{"formula": "Y2CoGe3", "sg": "Cm", "xc": "r2SCAN", "first-shell ⟨d⟩ at the Ge site [Å]": 2.331}